Computed values

amorphous SiO2 with 4.1 OH per nm², reaction Ru(acac)2(CO)2 → Ru(acac)2(CO)* + CO (Ru(acac)2(CO)2 = bis(acetylacetonato)dicarbonylruthenium), 1.45 nm² cell by r²SCAN+rVV10 (remark: one patch of a glass that a learned potential made; the slab has a lower form) => Bader charge of the reacting O atom at the transition state -1.50 e, Bader charge of the reacting Ru atom at the transition state 1.37 e, Bader charge of the reacting C atom at the transition state 1.17 e